DFT results

DFT (PBEsol) gives a Mo substitutional on Zr in C15 Cr2Zr in Fd-3m (1 in every 8 substituted) a substitution energy of 0.37 eV.
PET-OMat-S (machine-learned potential) gives a (10-11)-oriented In2Ni2Mg3 surface in R-3m (film thickness 11.5 Å) (remark: doubtful: the cells may differ in a second way, such as a distortion that only some of them made, so their differences needn't come from the stated change) a surface energy of 0.81 J/m2.
r2SCAN+SOC predicts that a (110)-oriented SnPd surface in Pnma (film thickness 9.9 Å) (remark: doubtful) has a density of states within about 0.2 eV of the Fermi level of 0.332 states/eV per atom.
HSE06 hybrid DFT predicts that Ga7NP3As3 in Cm has a computed gap between filled and empty levels of 0.055 eV.